compound  symmetry  case  functional  remark  result
Zn<sub>2</sub>NaKSb<sub>2</sub>  P-3m1, #164  -  PBEsol  -  lowest zone-center optical phonon frequency (negative if imaginary) 36.90 cm-1
YN (yttrium nitride)  P6<sub>3</sub>/mmc, #194  under +1.5% shear between [1-100] and [11-20]  PBEsol  -  lowest zone-center optical phonon frequency (negative if imaginary) 122.0 cm-1
Ni<sub>5</sub>Zr  Cmmm, #65  uniaxial ε_[010] = +1.6%, ε<sub>⊥</sub> = 0  EAM (force field)  -  lowest zone-center optical phonon frequency (negative if imaginary) 124.3 cm-1
Cs2FCl  R-3m  -  PBEsol  -  lowest zone-center optical phonon frequency (negative if imaginary) 47.23 cm-1; mean electronic dielectric constant ε<sub>∞</sub> 2.523; mean long-wavelength refractive index 1.589; optical birefringence (extraordinary minus ordinary) 0.018
CoCaAgH<sub>6</sub>  F-43m, #216  -  r²SCAN  doubtful: two programs disagree under PBEsol  lowest zone-center optical phonon frequency (negative if imaginary) 82.76 cm-1
Ga<sub>2</sub>Al<sub>2</sub>PBi<sub>3</sub>  Amm2, #38  -  r²SCAN  -  lowest zone-center optical phonon frequency (negative if imaginary) 30.58 cm-1
Al<sub>3</sub>InP<sub>3</sub>As  P3m1, #156  -  PET-OMat-S (machine-learned potential)  -  lowest zone-center optical phonon frequency (negative if imaginary) 56.18 cm-1
Be<sub>3</sub>HgSe<sub>4</sub>  P-43m, #215  -  HSE06  -  lowest zone-center optical phonon frequency (negative if imaginary) 65.91 cm-1
SnPd<sub>4</sub>Y<sub>2</sub>Si<sub>3</sub>  Amm2, #38  -  PET-OMat-S (machine-learned potential)  -  lowest zone-center optical phonon frequency (negative if imaginary) 67.75 cm-1
Ca<sub>4</sub>O<sub>3</sub>S  I-42m, #121  under 12 GPa  r²SCAN  -  lowest zone-center optical phonon frequency (negative if imaginary) 171.0 cm-1; mean electronic dielectric constant ε<sub>∞</sub> 3.854; mean long-wavelength refractive index 1.963; optical birefringence (extraordinary minus ordinary) -0.064
NaCu2VSe4  P-42m  -  PET-MAD-S 1.6 (machine-learned potential)  -  lowest zone-center optical phonon frequency (negative if imaginary) 58.48 cm-1
Cu<sub>2</sub>NiTa  P4mm, #99  -  HISS  -  lowest zone-center optical phonon frequency (negative if imaginary) 123.1 cm-1